DFT results

tetrataenite (NiFe), (110) face, slab thickness = 10.7 Å
functional: PBEsol
remark: doubtful
spin polarization around the Fermi energy: -73.83 %